(11-20)-oriented N4Ti2VZr surface [R-3m, #166], thickness t = 7.5 Å / PBEsol / work function 3.2 eV
Zr2WVC4, (11-20) film, about 8 Å thick, with Hf for the outermost Zr / HSE06 / work function 3.7 eV
CaLa, slab model of the (110) surface, ~10 Å slab cut parallel to {100} of the cubic parent structure, with Sr occupying the outermost Ca sites / PBEsol / work function 2.7 eV
(10-10)-oriented AgGaSc surface [P-62m, #189], thickness t = 19.2 Å / HSE06 / work function 3.9 eV
(110)-oriented Mo2V9 surface [C2/m, #12], thickness t = 11.9 Å / HSE06 / work function 4.1 eV
(100)-oriented Hf2Ni2Zn3 surface [C2/m, #12], thickness t = 8.2 Å / HSE06 / work function 3.7 eV
TiCoNiCu, (110) film, about 8 Å thick, with Al for the outermost Cu / HISS / work function 4.6 eV
Ta2Mo [I4/mmm], (110) surface, 4.5 Å film / rMS-RPBEl / work function 4.4 eV